Computed values

## GeTeSe4 in P2_1/c, no. 14
r2SCAN+rVV10 results
E_form: -0.09 eV per atom

## Ti4O in Cmce, no. 64
DFT-r2SCAN results
E_form: -1.21 eV per atom

## ZnFeOCl3 in P2_1, no. 4
r2SCAN+U+rVV10 results
E_form: -1.30 eV per atom

## Ba3Zn3N4 in P-62m
DFT-r2SCAN results
E_form: -0.23 eV per atom

## Nb4BiSe in P4mm, no. 99
DFT-r2SCAN results
E_form: -0.32 eV per atom

## HBO2 (metaboric acid) in Cc, no. 9
r2SCAN+rVV10 results
E_form: -1.99 eV per atom
measured: HBO2 (phase not stated): formation enthalpy = -794.25 kJ/mol (298.15 K)

## ZrO(C2O4) in Pnma
r2SCAN+rVV10 results
E_form: -2.13 eV per atom

## Sc4Si in Fm-3m, no. 225
DFT-r2SCAN results
E_form: -0.33 eV per atom

## YMo4N5 in Pm, no. 6
DFT-r2SCAN results
E_form: -0.82 eV per atom

## Sr3Co2RuO9 in C2, no. 5
r2SCAN+U results
E_form: -2.04 eV per atom

## V2CoC2 in I4/mmm, no. 139
DFT-r2SCAN results
E_form: -0.40 eV per atom

## MgAl2SbAsSe4 in P3m1, no. 156
r2SCAN+rVV10 results
E_form: -0.87 eV per atom

## ZrMn2Be3 in P6/mmm
DFT-r2SCAN results
E_form: -0.11 eV per atom

## NbCuSiSb in Cmcm, no. 63
DFT-r2SCAN results
E_form: -0.33 eV per atom

## NbVO4F2 in P1
r2SCAN+rVV10 results
E_form: -2.89 eV per atom

## CaHfGe2 in Pmmn, no. 59
DFT-r2SCAN results
E_form: -0.62 eV per atom